DFT results

RhPt12Cu3 (space group P4/mmm, no. 123) / r²SCAN / plasma frequency 4.94 eV / root mean square (RMS) electron velocity on the Fermi surface 3.71 ×10⁵ m/s / ρ0λ product 8.48 ×10⁻¹⁶ Ω m² / ħω_p,min 4.61 eV / maximum Drude plasma frequency 5.10 eV / ρλ product along the best axis 7.96 ×10⁻¹⁶ Ω m²